Calculated properties

Crystal; Space group; Case; Method; Atomic volume [A^3/atom]
ZrTiVO₆; P2/c, No. 13; -; r²SCAN+U; 10.4
La₄Al₂O₉; P2₁/c, No. 14; spin-restricted; DFT-r2SCAN; 15.8
In₂W₃N₆; Cm, No. 8; -; DFT-r2SCAN; 11.7
ScPdB; Cmcm, No. 63; -; DFT-r2SCAN; 13.4